Computed values

crystal  space group  system  method  computed energy band gap [eV]
Co4N  Pm-3m  -  vdW-DF2  0.00
Mg2NiGaO6  R3  +1% biaxial strain in the (0001) plane  hybrid DFT (HSE06)  0.00
Pb4SnSe3Te2  R3m  -  DFT (r2SCAN)  0.55
GaAl5P4As2  Cm  -  GW (G0W0 from PBE)  2.32